Computed values

crystal & symmetry & case & theory & remark & result \\
\hline
IrPTe & Pmn2₁, #31 & - & SOGGA & - & formation energy -0.51 eV per atom \\
Ti₃W₄ & R3̄m, #166 & - & HSE06 hybrid DFT & - & density of states within about 0.2 eV of the Fermi level 0.640 states/eV per atom \\
ScHfAg & Pnma, #62 & - & r²SCAN+SOC & - & volume 20.8 Å³ per atom \\
Sr2CoO2Cl2 & I4/mmm & neutral H interstitial, 35-atom cell, from the pure elements & r2SCAN meta-GGA & - & formation energy 1.35 eV \\
MgCu₂SiSe₄ & Pmn2₁, #31 & Cd substitutional on Si (CdSi), 1 in every 4 substituted & r2SCAN meta-GGA & - & calculated widest gap near the Fermi level 1.334 eV; calculated gap between filled and empty levels 0.000 eV \\
Bi₂InS₄I & C2/m, #12 & (010)-oriented surface, film 9.8 angstroms in thickness & HISS+SOC & - & ionization energy 6.18 eV \\
BaIn₂Ir₄Sn₄ & I4̄2m, #121 & - & DFT-LDA & doubtful: it includes the strain energy of another functional's geometry & formation energy -0.39 eV per atom \\
YCo₂In & Pmma, #51 & Ag substitutional on In (AgIn), 1 in every 8 substituted & DFT (PBEsol) & - & density of states within about 0.4 eV of the Fermi level 1.151 states/eV per atom; spin polarisation near the Fermi level -47.53 %; largest spin moment on one atom 1.415 μB \\
InAl₈ & I4/mmm, #139 & (001)-oriented surface, film 4.0 angstroms in thickness & DFT (PBEsol) & - & work function 4.37 eV \\
Ti₃TaW₄ & Cmm2, #35 & (100)-oriented surface, film 6.3 angstroms in thickness & HSE06 hybrid DFT & - & calculated band gap 0.00 eV \\
BaSr2Zn & P4/mmm & (110) surface, 11.2 Å film & optB88-vdW & - & work function 1.15 eV \\
LaAgInGa & F4̄3m, #216 & (110)-oriented surface, film 7.5 angstroms in thickness & DFT (PBEsol) & - & surface energy 0.86 J/m² \\